BiCuSe3 [C2/m] was studied in r2SCAN+rVV10, where its real permittivity ε′ at 633 nm equals 8.4 and its imaginary part of the dielectric constant at a wavelength of 633 nm equals 12.

Sc4RhTe [Pnma] was studied in DFT-r2SCAN, where its resistivity–mean free path product along the worst axis equals 81.0 ×10⁻¹⁶ Ω m².

Within DFT-r2SCAN, Rh3Cu [C2/m] is found to have a Bader partial charge averaged over Rh sites of -0.08 e and a Bader partial charge averaged over Cu sites of 0.23 e.

Within DFT-r2SCAN, LaGa4 [Imma] is found to have a spectral width of the hyperbolic regime of 0.00 eV and a ⟨ε2^inter⟩ (800–2500 nm) of 67.